Formula, Symmetry, System, Theory, Workfunction [eV]
PtIn, "C2/m, #12", (31-3) surface plane, DFT-r2SCAN, 4.6